Calculated properties

We ran DFT (r2SCAN) on IrSn2 on CdS(10-10) and found that its interfacial energy σ is 0.81 J m⁻².

We ran DFT (r2SCAN) on the VPd2–SiGe(100) interface and found that its interfacial energy σ is -0.50 J m⁻².